Computed values

compound, space group, case, theory, remark, result, experimental value
ordered GeZr₀.₅Hf₀.₅O₃, Amm2, in the unit cell of Ge₂ZrTiO₆, PBE, -, mh* (harmonic average over directions) 0.819 mₑ, -
W2Mo2S7Se, Pm, -2.4% biaxial strain in the (001) plane, GFN1-xTB (tight binding), doubtful: it relaxed to a cell whose proportions differ from the given one's by over 8%, mh* (harmonic average over directions) 0.963 mₑ; E_strained − E_unstrained 13.60 meV per atom; half-trace of the in-plane stress tensor (compression negative) -5.402 GPa, -
ordered Ge₀.₅Si₀.₅C, P6̄m2, uniaxial strain ε = -1% along [0001], PBE+D3(BJ), -, mh* (harmonic average over directions) 0.519 mₑ, -
InP, R3̄m, -, PBE, -, mh* (harmonic average over directions) 0.105 mₑ, "InP (F-43m): hole mass = 0.6 m_e (298 K, density-of-states)"
AcI₃, P6₃/m, -, WC, -, mh* (harmonic average over directions) 0.707 mₑ, -
ordered Al₀.₄Sc₀.₄In₀.₂N, C2/m, -, LDA, -, mh* (harmonic average over directions) 0.534 mₑ, -
ordered Sc₀.₈Al₀.₂N, Immm, -, r2SCAN, -, mh* (harmonic average over directions) 0.383 mₑ; Hill-averaged shear modulus GH 164.9 GPa; Young's modulus E in the Hill approximation 395.7 GPa; polycrystalline Poisson's ratio ν (Hill average) 0.200; polycrystalline longitudinal sound velocity 10.17 km/s, -
AlGa₂N₃, P3m1, "+3% (0001) biaxial strain, out-of-plane dimension fixed", PBE, -, mh* (harmonic average over directions) 0.441 mₑ; E_strained − E_unstrained 26.96 meV per atom; half-trace of the in-plane stress tensor (compression negative) 12.05 GPa, -
Bi₃Li₂NaS₆, C2/m, "+3% (010) biaxial strain, out-of-plane dimension fixed", PBE, doubtful, mh* (harmonic average over directions) 0.681 mₑ, -
Ge₂O₆SnTi, P4/mmm, -, PBE, -, mh* (harmonic average over directions) 1.377 mₑ, -
ordered Hf₀.₅Zr₀.₂₅Ti₀.₂₅O₂, Cm, uniaxial strain ε = +1.5% along [001], PBE, -, mh* (harmonic average over directions) 2.868 mₑ, -
FH₄N, P6₃mc, -, PBE, doubtful, mh* (harmonic average over directions) 7.455 mₑ, -
F₄NaSc, P6̄, -, r2SCAN, doubtful, mh* (harmonic average over directions) 5.748 mₑ, -
ordered Mg₀.₂₅Zn₀.₇₅Te, Pmm2, -, LAK, -, mh* (harmonic average over directions) 0.288 mₑ, -
TiSiO4, Cmmm, -, PBE+U, -, mh* (harmonic average over directions) 1.843 mₑ, -
ordered Si₀.₅Ge₀.₅, P3̄m1, -, PBEsol, -, mh* (harmonic average over directions) 0.175 mₑ, -
O₂SeY₂, P3̄m1, uniaxial strain ε = +2% along [0001], PBEsol, -, "mh* (harmonic average over directions) 0.580 mₑ; E_strained − E_unstrained 3.451 meV per atom; uniaxial stress (+ tensile, − compressive) 3.293 GPa", -
MgO₄SiZn, Imma, -, PBEsol, -, mh* (harmonic average over directions) 1.119 mₑ, -
La₃NbS₁₄TaY₃, P1, -, PBEsol, doubtful, mh* (harmonic average over directions) 1.605 mₑ, -
C₂SiTi, P3m1, "(0001) biaxial strain, ε = +1.2%", GLLB-SC, -, mh* (harmonic average over directions) 0.510 mₑ, -
O₆SnSr₂Zr, Fm3̄m, -, PBEsol, doubtful, mh* (harmonic average over directions) 1.185 mₑ, -
CaO₇Sr₂Ti₂, I4mm, strained +2.25% in shear between [001] and [110], PBE, "doubtful: the cells may differ in a second way, such as a distortion that only some of them made, so their differences needn't come from the stated change", mh* (harmonic average over directions) 1.361 mₑ; E_strained − E_unstrained 0.454 meV per atom; shear stress component 1.365 GPa, -
ordered Zr₀.₂₅Hf₀.₇₅O₂, Cmmm, -, LDA, -, mh* (harmonic average over directions) 2.232 mₑ, -
AlAsO₃, R3m, under 1.5 GPa, PW91, -, mh* (harmonic average over directions) 1.443 mₑ, -